Computed values

Ba2SrNb3O9 (barium strontium niobium oxide) [P-3m1, no. 164]
functional: DFT (LDA)
density of states within about 0.4 eV of the Fermi level: 0.237 states/eV per atom

HfZrSe4 [R-3m], neutral Zr vacancy, 24-atom cell
functional: DFT-PBE
density of states within about 0.4 eV of the Fermi level: 0.187 states/eV per atom

V2NbWO8 (vanadium niobium tungsten oxide) [Imm2, no. 44]
functional: DFT (r2SCAN)
density of states within about 0.4 eV of the Fermi level: 0.278 states/eV per atom
spin polarisation near the Fermi level: 66.59 %
largest spin moment on one atom: 1.502 μB

CeLaFe2Si2 (cerium lanthanum iron silicide) [P4mm, no. 99]
functional: LAK
density of states within about 0.4 eV of the Fermi level: 0.986 states/eV per atom

GeFe2O4 [I4_1/amd, no. 141], In incorporated on the Ge sublattice (In_Ge), site fraction 1/4
functional: MS2
density of states within about 0.4 eV of the Fermi level: 0.276 states/eV per atom
spin polarisation near the Fermi level: -97.74 %
net spin moment of the cell: 33.02 μB
largest spin moment on one atom: 3.698 μB

L10 PdPt
functional: AM05
remark: doubtful
density of states within about 0.4 eV of the Fermi level: 1.576 states/eV per atom

NbW3S8 (niobium tungsten sulfide) [Pmm2, no. 25], neutral W vacancy defect (v_W) (site 3 of 3), 24-atom host supercell
functional: GFN1-xTB (tight binding)
remark: doubtful: this method may have relaxed the cell to another structure than the given one
density of states within about 0.4 eV of the Fermi level: 0.526 states/eV per atom

AuCd3 intermetallic [Pm-3m, no. 221], Pt incorporated on the Au sublattice (Pt_Au), site fraction 1/8
functional: DFT-PBE
density of states within about 0.4 eV of the Fermi level: 0.248 states/eV per atom

Ta3Nb5N8 (tantalum niobium nitride) [Pm, no. 6], neutral N vacancy defect (v_N) (site 3 of 4), 32-atom host supercell
functional: DFT (r2SCAN)
density of states within about 0.4 eV of the Fermi level: 0.231 states/eV per atom

MoPt2Si3 (molybdenum platinum silicide) [Pmc2_1, no. 26], Ga incorporated on the Si sublattice (Ga_Si) (next to 1 Mo, 5 Pt and 2 Si), site fraction 1/12
functional: DFT-PBEsol
density of states within about 0.4 eV of the Fermi level: 0.201 states/eV per atom

lanthanum tritelluride, Br incorporated on the Te sublattice (Br_Te) (4-fold site) in a sheet, site fraction 1/24
functional: DFT (LDA)
density of states within about 0.4 eV of the Fermi level: 0.673 states/eV per atom

hexagonal rhenium diboride, neutral O in an interstitial position (O_i), 54-atom host supercell
functional: MS2
density of states within about 0.4 eV of the Fermi level: 0.202 states/eV per atom

CoNiB (cobalt nickel boride) [Fmmm, no. 69]
functional: DFT-PBE
remark: doubtful: the average over energy may be far from the value at the Fermi level itself, and can even change the other way
density of states within about 0.4 eV of the Fermi level: 0.863 states/eV per atom
spin polarisation near the Fermi level: -20.48 %

SnSi4Ge5 [Cm, no. 8], neutral Si vacancy defect (v_Si) (site 3 of 4), 30-atom host supercell
functional: GFN1-xTB (tight binding)
density of states within about 0.4 eV of the Fermi level: 0.352 states/eV per atom

VWO5 (vanadium tungsten oxide) [Pmma, no. 51]
functional: DFT-PBEsol
density of states within about 0.4 eV of the Fermi level: 0.325 states/eV per atom

HfZrTa2Se8, sheet
functional: DFT (LDA)
remark: doubtful
density of states within about 0.4 eV of the Fermi level: 0.414 states/eV per atom

NbMoSe4 [P-6m2], As substituting for Se (next to 3 Nb), 6.25% As
functional: PBE+D3(BJ)
density of states within about 0.4 eV of the Fermi level: 0.412 states/eV per atom

BaSrTa2O6 (barium strontium tantalum oxide) [P4/mmm, no. 123], neutral O vacancy defect (v_O) (site 2 of 3), 30-atom host supercell
functional: DFT (r2SCAN)
density of states within about 0.4 eV of the Fermi level: 0.293 states/eV per atom

Ti2TaWN4 (titanium tantalum tungsten nitride) [P3m1, no. 156]
functional: revPBE+U
density of states within about 0.4 eV of the Fermi level: 0.399 states/eV per atom

Hf4Co7Ge6 (hafnium cobalt germanide) [Im-3m, no. 229], neutral Hf-on-Co antisite (Hf_Co) (6-fold site), 34-atom host supercell
functional: DFT-PBE
density of states within about 0.4 eV of the Fermi level: 0.504 states/eV per atom

SnGe6C [P3m1, no. 156], Sb incorporated on the Sn sublattice (Sb_Sn), site fraction 1/4
functional: PBE+D3
density of states within about 0.4 eV of the Fermi level: 0.124 states/eV per atom

Sn2Si3C2Ge3 [Cm, no. 8]
functional: DFT (LDA)
density of states within about 0.4 eV of the Fermi level: 0.188 states/eV per atom

InSb [Cmcm], Zn substituting for In (next to 6 Sb), 1 in 12
functional: r²SCAN+SOC
density of states within about 0.4 eV of the Fermi level: 0.365 states/eV per atom

HfZrTa2O8 (hafnium zirconium tantalum oxide) [Pm, no. 6]
functional: DFT (r2SCAN)
density of states within about 0.4 eV of the Fermi level: 0.402 states/eV per atom